First-principles data

formula & system & functional & remark & result \\
\hline
5L-MoS$_2$ in the AbA/CaC/AbA/CaC/AbA configuration & stacking order: bottom → top, anions: uppercase & r2SCAN+rVV10 & not checked against measurements & change in average atomic-site electrostatic potential from layer 1 to layer 2 (numbered from the bottom up) 61.6 mV; number of electrons transferred per unit area from layer 1 to layer 2 above it -1.81 ×10¹² cm⁻²; change in average atomic-site electrostatic potential from layer 2 to layer 3 (numbered from the bottom up) -54.0 mV; number of electrons transferred per unit area from layer 2 to layer 3 above it 1.80 ×10¹² cm⁻²; change in average atomic-site electrostatic potential from layer 3 to layer 4 (numbered from the bottom up) 54.0 mV; number of electrons transferred per unit area from layer 3 to layer 4 above it -1.80 ×10¹² cm⁻² \\
4-layer WSe$_2$ with AbA BcB AbA BaB stacking & stacking order: bottom → top, anions: uppercase & r2SCAN+rVV10 & not checked against measurements & change in average atomic-site electrostatic potential from layer 1 to layer 2 (numbered from the bottom up) -38.9 mV; number of electrons transferred per unit area from layer 1 to layer 2 above it 1.36 ×10¹² cm⁻²; change in average atomic-site electrostatic potential from layer 2 to layer 3 (numbered from the bottom up) 46.6 mV; number of electrons transferred per unit area from layer 2 to layer 3 above it -1.46 ×10¹² cm⁻²; change in average atomic-site electrostatic potential from layer 3 to layer 4 (numbered from the bottom up) -6.7 mV; number of electrons transferred per unit area from layer 3 to layer 4 above it 0.10 ×10¹² cm⁻² \\
5-layer stack of WS2 in AbA CaC BcB CaC AbA stacking & stacking order: bottom → top, anions: uppercase & LDA & not checked against measurements & change in average atomic-site electrostatic potential from layer 1 to layer 2 (numbered from the bottom up) 90.9 mV; change in average atomic-site electrostatic potential from layer 2 to layer 3 (numbered from the bottom up) 77.8 mV; change in average atomic-site electrostatic potential from layer 3 to layer 4 (numbered from the bottom up) -77.8 mV; change in average atomic-site electrostatic potential from layer 4 to layer 5 (numbered from the bottom up) -90.9 mV \\
3-layer stack of BN in Ab Ba Ab stacking & stacking order: bottom → top, anions: uppercase & HSE06 on r2SCAN+rVV10 geometries & not checked against measurements & change in average atomic-site electrostatic potential from layer 1 to layer 2 (numbered from the bottom up) 20.7 mV; change in average atomic-site electrostatic potential from layer 2 to layer 3 (numbered from the bottom up) -20.7 mV \\